Calculated properties

Formula  Space group  Case  Functional  Remark  Result
ordered Hf0.5Zr0.5O2  Pc, no. 7  nitrogen at an interstitial site, net magnetization 0 μB (q = +3), 1 μB (q = +2), metastable geometry for q = +2  DD-r2SCAN  the host also self-traps holes; such values missed their lab check  optical ionization energy (vertical) for hole detrapping from charge +3 5.85 eV
monoclinic ZrO2  P21/c  Ag on Zr's site, net spin 1 μB at charge +2 and 0 μB at charge +1, in a metastable form at charge +1  r²SCAN  the same atoms are lower as another defect; one charge would lose its carrier to a band; the host also self-traps holes; such energies were too low in their lab check  optical ionization energy (vertical) for hole detrapping from charge +2 0.59 eV